With DFT-PBEsol, we obtain for SnGeSi2O8 in C2 a K_0 of 14 GPa.
Calculations on Zn5S2Se2Te in I-4m2, no. 119 with PET-OMat-S (machine-learned potential) yield a K_0 of 57 GPa.
With MACE-MPA-0 (machine-learned potential), we obtain for ordered InP0.5As0.5 in I-42d, no. 122 a K_0 of 62 GPa.
With DFT-PBEsol, we obtain for Al8AsP3Sb4 in I-4m2, no. 119 a K_0 of 66 GPa.
Calculations on InAlGa2O6 in R3, no. 146 with SevenNet-l3i5 (machine-learned potential) yield a K_0 of 187 GPa.
With EAM (force field), we obtain for Ag2Cu2Al in R3m, no. 160 a K_0 of 110 GPa.
Calculations on Mg2Hg2SeS3 in Fmm2, no. 42 with DFT-PBEsol yield a K_0 of 56 GPa.
With SevenNet-0 (machine-learned potential), we obtain for Ba2ReGeO6 in P-3m1, no. 164 a K_0 of 74 GPa.
With DFT-r2SCAN, we obtain for InGaPAs in Pmm2, no. 25 a K_0 of 71 GPa.
Calculations on CoPtCu5 in Cm, no. 8 with PET-OMat-S (machine-learned potential) yield a K_0 of 160 GPa.
Calculations on SiGe3N4O2 in P1, no. 1 with MACE-MPA-0+D3(BJ) (machine-learned potential) yield a K_0 of 90 GPa.
With PET-MAD-S 1.6 (machine-learned potential), we obtain for CsRbSnI6 in F-43m a K_0 of 10 GPa.